Calculated properties

gaseous Al(SH), name: (sulfanyl)aluminium / ωB97X-D3(BJ) / harmonic frequency ω_1 (of 3 modes, lowest first): 441 cm^-1 / harmonic frequency ω_2 (of 3 modes, lowest first): 511 cm^-1 / harmonic frequency ω_3 (of 3 modes, lowest first): 2719 cm^-1
clean Ru(0001), band of the symmetric B-Cl stretch of Cl bonded to B and Ru (mixed with the motion of the slab's own bonds; skeletal bend at Ru bonded to B, Cl and 9 Ru; one mode per cell) at the reacting site after the step BCl3 → BCl2* + Cl*, cell covering 1.0 square nanometres / r²SCAN+rVV10 (remark: such values missed their lab check in r2SCAN+rVV10; the product may have lower forms) / harmonic vibrational frequency: 306 cm^-1
molybdenite (moly disulfide) in P63/mmc, #194, Cl_S–H_i, 2H polytype, at the measured lattice, charge 0, Cs symmetry, local vibrational mode: the highest of 5, mainly a stretch of Mo-H / PBEsol / harmonic frequency: 2037 cm^-1
4H-carborundum, Ga_Si–C_i, 4H polytype, charge +1, Cs symmetry, local vibrational mode: the only one, mainly a stretch of C-C / RPBE at r²SCAN's lattice / harmonic frequency: 1810 cm^-1
β-gallium sesquioxide, C_O–C_O, charge -2, at a 3-fold site of O, Ci but nearly C2h symmetry, local vibrational mode: the highest of 3, shared by the defect's C and C / r2SCAN (remark: its lab check passed, but had no case like this) / harmonic frequency: 902 cm^-1 / ω_harm (both defect ¹²C → ¹³C): 867 cm^-1
gaseous SeI2⁺, doublet, cation of: selenium diiodide / ωB97X-D3(BJ) / harmonic frequency ω_1 (of 3 modes, lowest first): 87 cm^-1 / harmonic frequency ω_2 (of 3 modes, lowest first): 289 cm^-1 / harmonic frequency ω_3 (of 3 modes, lowest first): 300 cm^-1
zinc blende aluminium arsenide in F-43m, #216, O_As–H_i, charge 0, Cs symmetry, local vibrational mode: the 10th highest of 10 found about its light atoms, in a phonon gap / r2SCAN (remark: its lab check passed, but had no case like this; further local modes may be missing) / harmonic frequency: 234 cm^-1 / harmonic wavenumber after ¹⁶O → ¹⁸O isotopic substitution of the defect's oxygen: 233 cm^-1
c-elemental silicon, Pt_Si–O_i, charge 0, Cs symmetry, local vibrational mode: the 2nd highest of 2, mostly of atoms other than the defect's O / RPBE at r²SCAN's lattice / harmonic vibrational frequency (64-site supercell, single k-point): 569 cm^-1
Ge(100)-(2×1) surface made up of H–Ge–Ge–OH dimers with all OH groups on one side of the row, gain peak (mostly the antisymmetric C-H stretch of CH3 bonded to C; the lower in wavenumber of 2 such) in the infrared difference spectrum (after less before, reacting groups only, field normal to the surface, 20 cm-1 line width) of the step O-H* + Hf(NEtMe)4 → O-Hf(NEtMe)3* + HNEtMe, cell covering 1.3 square nanometres / r²SCAN+rVV10 (remark: the product may have lower forms) / harmonic vibrational frequency: 3058 cm^-1
zircon-type hafnium(IV) silicate, N_O, charge -1, Cs symmetry, local vibrational mode: the highest of 2, mainly a stretch of Si-N / HSE06 at r²SCAN's lattice (remark: its lab check passed, but had no case like this; may lie within the host's longitudinal optical band) / harmonic frequency: 1140 cm^-1
gaseous AsI3⁺, doublet, cation of: arsenic triiodide / ωB97X-D3(BJ) / harmonic frequency ω_1 (of 6 modes, lowest first): 68 cm^-1 / harmonic frequency ω_2 (of 6 modes, lowest first): 69 cm^-1 / harmonic frequency ω_3 (of 6 modes, lowest first): 98 cm^-1 / harmonic frequency ω_4 (of 6 modes, lowest first): 222 cm^-1 / harmonic frequency ω_5 (of 6 modes, lowest first): 310 cm^-1 / harmonic frequency ω_6 (of 6 modes, lowest first): 310 cm^-1
amorphous SiO2 with 4.1 OH per nm², band of the rock of CH3 bonded to N (mixed with the rock of CH3 bonded to C; the higher in wavenumber of 2 such; 2 modes per cell) at the reacting site after the step O-H* + O-Hf(NEtMe)3* → (O)2Hf(NEtMe)2* + HNEtMe (earlier: Hf(NEtMe)4 binds at O-H and loses NEtMe as HNEtMe), 1.5 nm² cell / PBEsol (remark: such values missed their lab check in r2SCAN+rVV10; one small patch, and a learned potential made the glass; the product may have lower forms) / ω_harm (intensity-weighted mean): 1202 cm^-1
gaseous TaFCl⁺, triplet, cation of: chlorofluorotantalum / ωB97X-D3(BJ) / harmonic frequency ω_1 (of 3 modes, lowest first): 124 cm^-1 / harmonic frequency ω_2 (of 3 modes, lowest first): 475 cm^-1 / harmonic frequency ω_3 (of 3 modes, lowest first): 760 cm^-1
hydroxylated α-Al2O3(0001) surface with 15.3 bridging OH groups per nm², band of the O-H stretch of OH bonded to two Al (the higher in wavenumber of 2 such; 2 modes per cell) at the reacting site before the step O-H* + Hf(MeCp)2Me(OMe) → O-Hf(MeCp)2(OMe)* + CH4, cell covering 1.4 square nanometres / r²SCAN+rVV10 (remark: such values missed their lab check in r2SCAN+rVV10) / ω_harm (intensity-weighted mean): 3865 cm^-1 / anharmonic frequency (Morse estimate): 3678 cm^-1 / harmonic frequency with H replaced by D: 2813 cm^-1
gaseous SiHClI⁺, singlet, cation of: chloroiodosilyl radical / ωB97X-D3(BJ) / harmonic frequency ω_1 (of 6 modes, lowest first): 153 cm^-1 / harmonic frequency ω_2 (of 6 modes, lowest first): 435 cm^-1 / harmonic frequency ω_3 (of 6 modes, lowest first): 504 cm^-1 / harmonic frequency ω_4 (of 6 modes, lowest first): 689 cm^-1 / harmonic frequency ω_5 (of 6 modes, lowest first): 804 cm^-1 / harmonic frequency ω_6 (of 6 modes, lowest first): 2347 cm^-1
saturated GaAs(110) with one Ga–OH bond per topmost Ga and one As–H bond per topmost As, band of the As-H stretch of AsH bonded to three Ga (6 modes per cell), cell covering 1.4 square nanometres / PBEsol / ω_harm (intensity-weighted mean): 2143 cm^-1
HfZrO4 (hafnium zirconate) in Pc, #7, N_O–N_O, polar orthorhombic phase, Hf and Zr in alternate (001) planes, charge +4, at a 4-fold site of O, C1 symmetry, local vibrational mode: the only one, mainly a stretch of N-N / RPBE at r²SCAN's lattice (remark: its lab check passed, but had no case like this) / harmonic frequency: 2110 cm^-1
(0001) face of beta-Si3N4 carrying 6.0 NH2 sites and 6.0 NH sites per nm², band of the bend of NH bonded to two Si (the 2nd highest in wavenumber of 3 such; one mode per cell) at the reacting site after the step N-H* + SiMe3Cl → N-SiMe2Cl* + CH4, cell covering 1.5 square nanometres / HSE06-D3(BJ) (remark: such values missed their lab check in r2SCAN+rVV10; the product may have lower forms) / harmonic vibrational frequency: 1234 cm^-1
InGaZnO4 (indium gallium zinc oxide) in P2/m, #10, V_Ga–H_i, Ga and Zn ordered in rows, charge -2, Cs symmetry, local vibrational mode: the 3rd highest of 3, a bend or wag of H across its bond to O / PBEsol at r²SCAN's lattice / harmonic frequency: 818 cm^-1
rutile germanium(IV) oxide, Ga_Ge–H_i, charge 0, C1 symmetry, local vibrational mode: the 2nd highest of 3, a bend or wag of H across its bond to O / RPBE at r²SCAN's lattice / harmonic frequency: 1259 cm^-1
wurtzite gallium mononitride, V_Ga–H_i, charge -2, Cs symmetry, local vibrational mode: the highest of 4, mainly a stretch of N-H / HSE06 at r²SCAN's lattice / harmonic frequency: 3302 cm^-1
monoclinic hafnium(IV) oxide in P21/c, #14, C_O–Zr_Hf, charge +3, at a 3-fold site of O, C1 symmetry, local vibrational mode: the 2nd highest of 2, mainly a stretch of O-C / r2SCAN (remark: its lab check passed, but had no case like this) / harmonic frequency: 929 cm^-1 / harmonic vibrational wavenumber after ¹²C → ¹³C isotopic substitution of the defect's C: 906 cm^-1 / ¹⁸O-labelled mode wavenumber in the harmonic approximation (label replacing one ¹⁶O at 1.41 Å from the C of the defect): 916 cm^-1
gaseous YF2⁺, singlet, cation of: yttrium difluoride / ωB97X-D3(BJ) / harmonic frequency ω_1 (of 3 modes, lowest first): 146 cm^-1 / harmonic frequency ω_2 (of 3 modes, lowest first): 676 cm^-1 / harmonic frequency ω_3 (of 3 modes, lowest first): 684 cm^-1
ZB indium monophosphide, H_i, charge +1, C3v symmetry, local vibrational mode: the 4th highest of 4 found about its light atoms, mostly of atoms other than the defect's H, in a phonon gap / r2SCAN (remark: its lab check passed, but had no case like this; further local modes may be missing) / harmonic frequency: 228 cm^-1 / wavenumber ν̃ in the harmonic approximation for ²H on the defect's H site: 226 cm^-1
gaseous HN3⁺, doublet, cation of: hydrazoic acid / ωB97X-D3(BJ) / harmonic frequency ω_1 (of 6 modes, lowest first): 450 cm^-1 / harmonic frequency ω_2 (of 6 modes, lowest first): 477 cm^-1 / harmonic frequency ω_3 (of 6 modes, lowest first): 939 cm^-1 / harmonic frequency ω_4 (of 6 modes, lowest first): 1276 cm^-1 / harmonic frequency ω_5 (of 6 modes, lowest first): 2153 cm^-1 / harmonic frequency ω_6 (of 6 modes, lowest first): 3316 cm^-1
ZnTe (zinc telluride) in F-43m, #216, N_Te–H_i, charge 0, C3v symmetry, local vibrational mode: the highest of 5, mainly a stretch of N-H / r2SCAN / harmonic frequency: 3347 cm^-1 / harmonic vibrational frequency (64-site supercell, single k-point): 3360 cm^-1 / wavenumber ν̃ in the harmonic approximation for ²H on the defect's H site: 2443 cm^-1 / harmonic vibrational frequency with the defect's ¹⁴N replaced by ¹⁵N: 3340 cm^-1
(110) face of zinc-blende ZnS covered with one H2S per outermost zinc atom, with one in three molecules dissociated into SH and H, band of the S-H stretch of SH bonded to three Zn (2 modes per cell), cell covering 1.2 square nanometres / r²SCAN+rVV10 / ω_harm (intensity-weighted mean): 2566 cm^-1 / anharmonic frequency (Morse estimate): 2444 cm^-1 / harmonic frequency with H replaced by D: 1843 cm^-1
clean Si0.75Ge0.25(001)-2×1, band of the Si-Si stretch of SiH3 bonded to Si (mixed with the motion of the slab's own bonds; one mode per cell) at the reacting site after the step SiH4(g) → SiH3* + H* (at the two atoms of one dimer (bare Si and bare Si)), cell covering 2.4 square nanometres / r²SCAN+rVV10 (remark: the product may have lower forms) / harmonic vibrational frequency: 466 cm^-1
gaseous CCl2Br⁻, singlet, anion of: bromodichloromethyl radical / ωB97X-D3(BJ) / harmonic frequency ω_1 (of 6 modes, lowest first): 191 cm^-1 / harmonic frequency ω_2 (of 6 modes, lowest first): 198 cm^-1 / harmonic frequency ω_3 (of 6 modes, lowest first): 294 cm^-1 / harmonic frequency ω_4 (of 6 modes, lowest first): 498 cm^-1 / harmonic frequency ω_5 (of 6 modes, lowest first): 575 cm^-1 / harmonic frequency ω_6 (of 6 modes, lowest first): 575 cm^-1
monoclinic zirconium(IV) oxide in P21/c, #14, Si_Zr, charge 0, C1 symmetry, local vibrational mode: the 2nd highest of 3 / PBEsol at r²SCAN's lattice (remark: its lab check passed, but had no case like this; the structure may be metastable in r2SCAN) / harmonic frequency: 823 cm^-1
fluorinated rutile SnO2(110), with 4.7 terminal F and 4.7 bridging F per nm², band of the skeletal bend at Sn bonded to two F and four O (mixed with the symmetric Sn-F stretch of F bonded to two Sn; 2 modes per cell), cell covering 1.3 square nanometres / r²SCAN+rVV10 (remark: such values missed their lab check in r2SCAN+rVV10) / ω_harm (intensity-weighted mean): 458 cm^-1
gaseous SiF(OH)⁺, doublet, cation of: fluoro(hydroxo)silicon / ωB97X-D3(BJ) / harmonic frequency ω_1 (of 6 modes, lowest first): 302 cm^-1 / harmonic frequency ω_2 (of 6 modes, lowest first): 408 cm^-1 / harmonic frequency ω_3 (of 6 modes, lowest first): 618 cm^-1 / harmonic frequency ω_4 (of 6 modes, lowest first): 947 cm^-1 / harmonic frequency ω_5 (of 6 modes, lowest first): 1136 cm^-1 / harmonic frequency ω_6 (of 6 modes, lowest first): 3798 cm^-1